Within DFT-r2SCAN, Mn at the coincidence interface of Cu(111) with Ti-terminated TiN(111) (most stable site, one solute atom per 0.66 nm², matched at 4:3 surface cells, rotated by 30°, TiN strained by -2.4% and -2.4%) (remark: an idealized interface, with no sites tried inside the TiN) is found to have a d_min(Mn-Cu) at the Mn solute of 2.53 Å, a q_Bader of the Mn solute of 0.69 e, a local magnetic moment of the Mn solute from Hirshfeld analysis of 3.84 μ_B and a V_Voronoi of the Mn solute of 11.9 Å3.

Mn at the Σ17 (410)[001] symmetric tilt grain boundary in fcc Cu (most stable site, one solute atom per 0.79 nm²) was studied in DFT-r2SCAN, where its d_min(Mn-Cu) at the Mn solute equals 2.64 Å, its q_Bader of the Mn solute equals 0.83 e, its local magnetic moment of the Mn solute from Hirshfeld analysis equals 4.22 μ_B and its V_Voronoi of the Mn solute equals 15.0 Å3.